DFT results

When cesium uranyl bromide (Cs2UO2Br4) (space group P2_1/c, No. 14) is calculated with r²SCAN shifted to the HSE06 gap+SOC, the direct absorption onset at α = 1 μm⁻¹ is 3.25 eV, the theoretical energy difference ΔE (absorption onset minus band gap) is 0.00 eV, the direct absorption onset at α = 10 μm⁻¹ is 3.67 eV, the linear absorption coefficient (direct transitions, 589 nm) is 0.00 per μm and the ideal solar cell efficiency for a 0.5 μm thick absorber with direct absorption only is 2.5 %.
We ran HSE on Pb3FeF9·H2O (space group P-1) and found that its theoretical VBM–CBM gap is 4.12 eV.
We ran r²SCAN on La6Ru2RhAu (space group R3) and found that its Bader volume averaged over La sites is 28.5 Å³, its Bader volume averaged over Ru sites is 32.4 Å³, its Bader volume averaged over Rh sites is 31.3 Å³ and its Bader volume averaged over Au sites is 35.2 Å³.
When Sr2Pd2ZnGa intermetallic (space group Ibam, No. 72) is calculated with r²SCAN, the main component Vzz of the EFG tensor at Ga is -1.42 ×10²¹ V/m², the Ga-site field-gradient asymmetry parameter is 0.24, the Ga quadrupolar coupling constant CQ (absolute value) is 5.88 MHz and the highest nuclear quadrupole resonance frequency of gallium is 2.97 MHz.
When Tl3Se2S (space group Immm) is calculated with r²SCAN+rVV10, the S 3p-band center vs. EF (occupied states) is -2.85 eV.
We ran r²SCAN+rVV10 on Rb2PdBr3Cl (space group Amm2, No. 38) and found that its number of electrons in occupied 4p states per Rb atom is 6.0, its occupied Rb 4p band center relative to the valence band maximum is -9.44 eV, its number of electrons in occupied 4d states per Pd atom is 8.9, its occupied Pd 4d band center relative to the valence band maximum is -1.44 eV, its number of electrons in occupied 4p states per Br atom is 5.5 and its occupied Br 4p band center relative to the valence band maximum is -1.78 eV.
When Ti6MoFe5 (space group Immm) is calculated with r²SCAN, the Bader volume averaged over Ti sites is 10.1 Å³, the Bader volume averaged over Mo sites is 19.7 Å³ and the Bader volume averaged over Fe sites is 16.8 Å³.
When the calcium phosphide Ca4P (space group Pm-3m, No. 221) is calculated with r²SCAN+rVV10, the local magnetic moment on P is 0.05 Bohr magnetons.
When Ca2CuGa7 intermetallic (space group P-4m2, No. 115) is calculated with r²SCAN, the minimum Ga–Ga interatomic distance is 2.48 Å, the Cu–Ga nearest-neighbor distance is 2.52 Å and the Ca–Ga nearest-neighbor distance is 3.19 Å.
When the tin selenide Sn5Se7 (space group C2/m, No. 12) is calculated with r²SCAN+rVV10, the number of electrons in occupied 5s states per Sn atom is 1.6, the Sn 5s-band center vs. EF (occupied states) is -6.74 eV, the number of electrons in occupied 5p states per Sn atom is 1.9, the number of electrons in occupied 4p states per Se atom is 4.5 and the Se 4p-band center vs. EF (occupied states) is -3.22 eV.
We ran r²SCAN+U on K3Ni2SbO6 (space group C2/m) and found that its net spin moment is 0.00 μ_B/atom.
We ran r²SCAN+rVV10 on uranium antimonide (USb) (space group R-3m, No. 166) and found that its g(EF) is 0.29 per eV per atom.
We ran r²SCAN+U+rVV10 on the iron ruthenium iodide Fe2RuI8 (space group C2/m, No. 12) and found that its effective mass of electrons along the crystallographic c axis is 1.5 m_e.
When the yttrium bismuth antimonide Y6Bi5Sb (space group C2/m, No. 12) is calculated with r²SCAN+rVV10, the imaginary part of the interband dielectric function at 3 eV is 13 and the imaginary part of the interband dielectric function at 5 eV is 8.3.
When ZrTiAgAu intermetallic (space group P4mm, No. 99) is calculated with r²SCAN, the g(EF) is 0.57 per eV per atom.
When the thallium cadmium indium bromide TlCd2InBr6 (space group C2/c, No. 15) is calculated with r²SCAN+rVV10, the Bader volume averaged over Tl sites is 31.8 Å³, the Bader volume averaged over Cd sites is 19.4 Å³, the Bader volume averaged over In sites is 28.5 Å³ and the Bader volume averaged over Br sites is 36.5 Å³.
When the lanthanum copper germanide La2Cu2Ge (space group C2/m, No. 12) is calculated with r²SCAN, the E_form is -0.45 eV atom⁻¹.
When K2Ag2BaCl6 (space group C2/m) is calculated with r²SCAN+rVV10 shifted to the HSE06 gap, the static refractive index n(0) is 1.67, the high-frequency dielectric constant is 2.80, the index of refraction n for 589 nm light is 1.70, the long-wavelength birefringence is 0.060, the optical birefringence at 589 nm is 0.065 and the reciprocal dispersive power is 37.
We ran r²SCAN+rVV10 on C6H7Cl2N (space group P-1, No. 2) and found that its C44 is 16.2 GPa, its C55 is 5.6 GPa, its C66 is 7.2 GPa, its C14 is -3.4 GPa, its C15 is -1.1 GPa and its C16 is 0.4 GPa.
When RbKMg2Bi2 (space group P4mm) is calculated with r²SCAN shifted to the HSE06 gap+SOC, the theoretical energy difference ΔE (absorption onset minus band gap) is 0.23 eV, the direct absorption onset at α = 10 μm⁻¹ is 1.86 eV, the linear absorption coefficient (direct transitions, 589 nm) is 15 per μm and the ideal solar cell efficiency for a 0.5 μm thick absorber with direct absorption only is 9.4 %.
When AgZnPdF6 (space group C2/c) is calculated with r²SCAN, the C46 is 4.2 GPa.
We ran r²SCAN on SrCaCu intermetallic (space group C2/m, No. 12) and found that its spectral width of the hyperbolic regime is 0.00 eV and its average interband ε₂ between 800 and 2500 nm is 33.
When the barium strontium magnesium selenide BaSrMgSe3 (space group Pnma, No. 62) is calculated with r²SCAN+rVV10 shifted to the HSE06 gap, the static refractive index n(0) is 2.23, the high-frequency dielectric constant is 4.98, the index of refraction n for 589 nm light is 2.34, the long-wavelength birefringence is 0.023, the optical birefringence at 589 nm is 0.030 and the reciprocal dispersive power is 15.
We ran r²SCAN on Ba8Ga2Sn intermetallic (space group C2/m, No. 12) and found that its net spin moment is 0.18 μ_B/atom.
We ran r²SCAN+U+rVV10 on the mercury tungsten chloride HgWCl6 (space group C2/m, No. 12) and found that its number of electrons in occupied 5d states per Hg atom is 10, its occupied Hg 5d band center relative to the valence band maximum is -6.29 eV, its number of electrons in occupied 5d states per W atom is 4.3, its number of electrons in occupied 3p states per Cl atom is 5.4 and its occupied Cl 3p band center relative to the valence band maximum is -3.34 eV.
We ran HSE on Ra2CuMn(P2O7)2 (space group P1, No. 1) and found that its theoretical VBM–CBM gap is 2.60 eV.
We ran r²SCAN on VGa (space group P4/mmm) and found that its Bader partial charge averaged over V sites is 0.67 e and its Bader partial charge averaged over Ga sites is -0.67 e.
When the lanthanum chromium americium oxide La3Cr4AmO12 (space group Pm, No. 6) is calculated with r²SCAN+U, the spontaneous magnetization is 0.30 T.
We ran r²SCAN on Ba2Rh3PtSn4 intermetallic (space group P-4m2, No. 115) and found that its Fermi-level DOS including spin-orbit effects is 0.71 per eV per atom.
When barium yttrium tantalate (Ba2YTaO6) (space group C2/m, No. 12) is calculated with r²SCAN, the E_form is -3.48 eV atom⁻¹.
When Pd12Ag3Al intermetallic (space group P4/mmm, No. 123) is calculated with r²SCAN, the E_form is -0.18 eV atom⁻¹.
When TcO2F3 (space group P-1, No. 2) is calculated with r²SCAN+rVV10, the C11 is 25.5 GPa, the C12 is 6.5 GPa, the C13 is 12.1 GPa, the C22 is 37.4 GPa, the C23 is 12.0 GPa and the C33 is 29.2 GPa.